DFT results

Task: estimate the r2SCAN + spin-orbit coupling result for intermetallic MnCoRhZn (space group No. 216).
Answer: orbital magnetic moment of manganese with spins along [1 −1 1] 0.017 μB, orbital magnetic moment of rhodium with spins along [1 −1 1] -0.011 μB and orbital magnetic moment of manganese with spins along [110] 0.019 μB

Task: estimate the r2SCAN + spin-orbit coupling result for MnGa2S4 (manganese gallium sulfide) (space group No. 6).
Answer: orbital moment μ_L of Mn for spins parallel to [1 0 −0.35] 0.005 μB and orbital moment μ_L of Mn for spins parallel to [0.41 0 1] 0.004 μB

Task: estimate the r2SCAN + spin-orbit coupling result for CrPd6Sn (space group P4/mmm).
Answer: orbital moment per Cr atom (M ∥ c) 0.014 μB and orbital moment of Cr for a-axis magnetisation 0.012 μB

Q: What does r2SCAN + spin-orbit coupling give for intermetallic FeRh6Pt (space group No. 187)?
A: The orbital moment of Fe for a-axis magnetisation is 0.062 μB, the orbital moment of Pt for a-axis magnetisation is 0.004 μB, the orbital magnetic moment of iron with spins along [120] is 0.060 μB and the orbital magnetic moment of platinum with spins along [120] is -0.002 μB.

Task: estimate the r2SCAN + spin-orbit coupling result for intermetallic V12Co (space group No. 166).
Answer: orbital moment per Co atom (M ∥ c) 0.033 μB and orbital moment of Co for a-axis magnetisation 0.024 μB

Task: estimate the r2SCAN + spin-orbit coupling result for intermetallic Fe5Co2 (space group No. 12).
Answer: orbital moment μ_L of Co for spins parallel to [0.29 0 1] 0.077 μB and orbital moment μ_L of Co for b-axis magnetisation 0.075 μB

Q: What does r2SCAN + spin-orbit coupling give for intermetallic Fe3Ni3Pd2 (space group No. 47)?
A: The orbital moment μ_L of Pd for b-axis magnetisation is 0.029 μB and the orbital moment of Pd for a-axis magnetisation is 0.029 μB.

Q: What does r2SCAN + spin-orbit coupling give for intermetallic Sc4Co2IrCu (space group No. 166)?
A: The orbital moment μ_L of Co for spins parallel to [0.50 1 0.19] is 0.055 μB.